Computed values

At the PET-OMat-S (machine-learned potential) level, trigonal Rb₂LiRhH₆ (P-3m1) shows an incompressibility of 14 GPa.
At the HSE06 hybrid DFT level, Cd substituting for Mg in Mg3RhPd2Ga3 (P-62m) (1 in 9) shows a density of states within about 0.4 eV of the Fermi energy of 0.328 states/eV per atom.
According to DFT-LDA, Sn substituting for Sb (site 3 of 3) in monoclinic Ga₄AlAs₂Sb₃ (Cm) (1 out of 9) (remark: doubtful: it includes the strain energy of another functional's geometry) has a ΔE_sub of 0.76 eV.
According to HSE06 hybrid DFT, P substituting for Se in monoclinic Cd₂Hg₂S₃Se (Pm) (1 out of 4) (remark: doubtful: it includes the strain energy of another functional's geometry) has a ΔE_sub of 2.13 eV.
At the DFT (PBEsol) level, Cu substituting for Fe in hexagonal Fe₂Ni₇ (P-62m) (1 out of 6) shows a density of states within about 0.4 eV of the Fermi energy of 1.152 states/eV per atom, a DOS spin polarization near EF of -49.83 %, a net spin magnetic moment per cell of 25.74 μ_B and a largest atomic spin magnetic moment of 2.681 μ_B.
At the HSE06 hybrid DFT level, a rhombohedral SrAu₃(11-20) slab (R-3m) (thickness t = 4.7 Å) shows a vacuum work function of 4.63 eV.
According to HSE06 hybrid DFT, a neutral Pb vacancy (site 1 of 4) in rhombohedral Pb₇Se₆Te (R-3m) (42 atoms/cell) has a calculated max. energy gap near EF of 0.723 eV and a calculated E_LUMO − E_HOMO of 0.000 eV.
At the HSE06 hybrid DFT level, Mg2Hg2Te3Se (Pm) shows a calculated band gap of 1.17 eV.
At the r2SCAN meta-GGA level, tetragonal SrCa₂Cu₂ (P4/mbm) shows a cell length a of 7.928 Å and a unit-cell edge length c of 4.448 Å.
At the DFT (PBEsol) level, trigonal TlNiGaF₆ (P312) (remark: doubtful) shows a harmonic mean of the directional hole effective masses of 7.516 mₑ.
According to r2SCAN meta-GGA, Cu substituting for Pd in monoclinic Na₂PdNiO₄ (P2/m) (16.7% Cu doping) has a density of states within about 0.4 eV of the Fermi energy of 0.166 states/eV per atom, a DOS spin polarization near EF of 32.96 %, a net spin magnetic moment per cell of 12.93 μ_B and a largest atomic spin magnetic moment of 1.607 μ_B.
At the r2SCAN meta-GGA level, a neutral Cd vacancy (site 3 of 3) in Cd3Zn3SSe5 (P3m1) (36-atom cell) (remark: doubtful: the moment doesn't fit the electron count, so bands are partly filled on this k-mesh) shows a net spin magnetic moment per cell of 1.22 μ_B and a largest atomic spin magnetic moment of 0.156 μ_B.